Simulation summary

ordered SnTe0.25S1.75 [P3m1], atomically thin sheet, 1 layer / PET-OMat-S+D3(BJ) (machine-learned potential) / cleaving energy: 0.3 J m⁻²
Li2TeCl6 [P-31m], atomically thin sheet, 3 layers / rVV10 / cleaving energy: 0.2 J m⁻²
indium monosulfide (InS) [R-3m], atomically thin sheet, 2 layers / PET-MAD-S 1.6+D3(BJ) (machine-learned potential) / cleaving energy: 0.3 J m⁻²
P2S3 [Pmn21], sheet, 1 layer / rVV10 / cleaving energy: 0.3 J m⁻²